First-principles data

We ran r2SCAN molecular dynamics on one impact of a neutral 15 eV Ar atom on bare Si(100), with buckled dimers (p(2×2)) (incident along the normal, aimed at a point 0.1 Å from the highest Si atom, on a line that passes 0.10 Å from Si at the top and 1.82 Å from Si 1.4 Å below the top, slab at 0 K, depths below the host's highest atom, negative above it) (remark: one trajectory, not a mean) and found that its depth of the impinging particle after 74.3 fs of simulation time is -0.62 Å, its depth of the impinging particle after 114.9 fs of simulation time is -0.41 Å, its depth of the impinging particle after 198.9 fs of simulation time is -0.60 Å, its depth of the impinging particle after 267.9 fs of simulation time is -1.26 Å, its depth of the impinging particle after 366.9 fs of simulation time is -2.51 Å and its depth of the impinging particle after 432.9 fs of simulation time is -3.38 Å.
When one impact of a neutral 25 eV He atom on bare W(100) (incident along the normal, on a line that passes 0.81 Å from W at the top and 1.67 Å from W 1.5 Å below the top, slab at 0 K, depths below the host's highest atom, negative above it) is calculated with r2SCAN molecular dynamics (remark: one trajectory, not a mean), the depth of the impinging particle after 0.4 fs of simulation time is -3.42 Å, the depth of the impinging particle after 2.2 fs of simulation time is -2.77 Å, the depth of the impinging particle after 4.1 fs of simulation time is -2.12 Å, the depth of the impinging particle after 6 fs of simulation time is -1.47 Å, the depth of the impinging particle after 8 fs of simulation time is -0.84 Å and the depth of the impinging particle after 10.5 fs of simulation time is -0.42 Å.
We ran r2SCAN molecular dynamics on one impact of a neutral 25 eV Ar atom on initially bare Cu(111), after adding 9.1 Cl per nm² (incident along the normal, on a line that passes 0.30 Å from Cu 0.5 Å below the top and 1.30 Å from Cu 2.5 Å below the top, slab at 0 K, depths below the host's highest atom, negative above it) (remark: one trajectory, not a mean) and found that its depth of the impinging particle after 1.2 fs of simulation time is -3.74 Å, its depth of the impinging particle after 7.1 fs of simulation time is -3.09 Å, its depth of the impinging particle after 13 fs of simulation time is -2.44 Å, its depth of the impinging particle after 19 fs of simulation time is -1.79 Å, its depth of the impinging particle after 25.1 fs of simulation time is -1.15 Å and its depth of the impinging particle after 30.8 fs of simulation time is -0.73 Å.
We ran r2SCAN molecular dynamics on one impact of a neutral 14.3 eV Xe atom on clean Pt(111) (angle to normal: 45°, impact parameters: 1.71 Å and 0.47 Å (two top-layer Pt atoms), slab temperature: 0 K, depth origin: topmost host atom, positive downward) (remark: one trajectory, not a mean) and found that its depth of the impinging particle after 1.3 fs of simulation time is -4.37 Å, its depth of the impinging particle after 16.5 fs of simulation time is -3.87 Å, its depth of the impinging particle after 30.6 fs of simulation time is -3.41 Å, its depth of the impinging particle after 44.8 fs of simulation time is -2.95 Å, its depth of the impinging particle after 59 fs of simulation time is -2.49 Å and its depth of the impinging particle after 73.7 fs of simulation time is -2.06 Å.
When one impact of a neutral 35 eV Ar atom on free sheet of graphene (target at 0 K, bombarded at normal incidence, line of incidence 1.10 and 1.11 Å from two C atoms in the top surface plane, depth zero at the highest host atom, negative on the vacuum side) is calculated with r2SCAN molecular dynamics (remark: one trajectory, not a mean), the depth of the impinging particle after 1 fs of simulation time is -3.22 Å, the depth of the impinging particle after 6 fs of simulation time is -2.57 Å, the depth of the impinging particle after 11.1 fs of simulation time is -1.92 Å, the depth of the impinging particle after 16.7 fs of simulation time is -1.29 Å, the depth of the impinging particle after 19.5 fs of simulation time is -1.04 Å and the depth of the impinging particle after 27.1 fs of simulation time is -0.63 Å.
When one impact of a neutral 25 eV F atom on clean Mo(110) (target at 0 K, bombarded at normal incidence, line of incidence 0.87 Å from Mo in the surface plane and 0.84 Å from Mo 2.1 Å beneath it, depth zero at the highest host atom, negative on the vacuum side) is calculated with r2SCAN molecular dynamics (remark: one trajectory, not a mean), the depth of the impinging particle after 21.7 fs of simulation time is -0.52 Å, the depth of the impinging particle after 27.5 fs of simulation time is -0.62 Å, the depth of the impinging particle after 33.2 fs of simulation time is -1.04 Å, the depth of the impinging particle after 38.4 fs of simulation time is -1.50 Å, the depth of the impinging particle after 48.9 fs of simulation time is -2.38 Å and the depth of the impinging particle after 54.3 fs of simulation time is -2.79 Å.
We ran r2SCAN molecular dynamics on one impact of a neutral 25 eV Ar atom on adsorbate-free monoclinic HfO₂(-111) (0° off-normal, 0 K slab, initial line of flight 0.83 Å from O (z = 1.0 Å) and 1.46 Å from Hf (z = 1.5 Å), depth z positive into the slab from the outermost host atom) (remark: one trajectory, not a mean) and found that its depth of the impinging particle after 1.2 fs of simulation time is -2.77 Å, its depth of the impinging particle after 7.1 fs of simulation time is -2.12 Å, its depth of the impinging particle after 13 fs of simulation time is -1.47 Å, its depth of the impinging particle after 19.1 fs of simulation time is -0.82 Å, its depth of the impinging particle after 25.9 fs of simulation time is -0.19 Å and its depth of the impinging particle after 36.3 fs of simulation time is 0.37 Å.
We ran r2SCAN molecular dynamics on one impact of a neutral 25 eV Ar atom on clean Si₀.₅Ge₀.₅(100) with the p(2×2) buckled-dimer reconstruction (0° off-normal, 0 K slab, initial line of flight 0.68 Å from Ge (z = 4.4 Å) and 1.25 Å from Si (z = 5.8 Å), depth z positive into the slab from the outermost host atom) (remark: the slab is thin for this impact; one trajectory, not a mean) and found that its depth of the impinging particle after 425.2 fs of simulation time is -2.37 Å.